compound, case, method, remark, k_B T² d ln k/dT for the reaction from the adsorbed state at 250 °C [eV], log10 of the forward rate constant from the adsorbed state (s⁻¹) at 250 °C, log10(k_rev/s⁻¹) at 250 °C, log10 γ (γ = reaction probability per collision) at 250 °C
"methylated amorphous SiO2 (a model of SiOCH), with 2.8 Si-CH3 and 1.4 OH per nm²", "reaction O-H* + Hf(NMe2)4 → O-Hf(NMe2)3* + HNMe2 (Hf(NMe2)4 = tetrakis(dimethylamido)hafnium) at a full inhibitor layer of bis(dimethylamino)dimethylsilane (bound by SiMe2(NMe2)2 + H* → SiC4H12N* + C2H7N; 0.7 per nm²), 1.45 nm² cell, gas at 10 Pa", transition-state theory on optB88-vdW//r2SCAN+rVV10, "not checked against measurements; from a constrained structure, not a true saddle; one patch of a glass that a learned potential made; the slab may have a lower form; the top may be a constrained point on the way into the layer; with estimated vibrations", 0.57, 4.4, -0.7, -4.9